First-principles data

amorphous InGaZnO4 (cooled at 270 K/ps), H atom (neighbours Zn at 1.65 Å (which has 4 O), In at 1.88 Å (5 O); nearest O at 2.69 and 2.76 Å) at interstitial H (charge -1; as H on metal; nearest metals Zn at 1.6 Å, In at 1.9 Å, Zn at 2.9 Å, In at 3.1 Å and Ga at 3.2 Å) / HSE06 on r2SCAN geometries (remark: such values missed their lab check, which had only other elements; a learned potential made the glass; usually not the lowest form at this charge) / ²H QCC (C_Q) 0.086 MHz / quadrupolar asymmetry parameter ηQ 0.04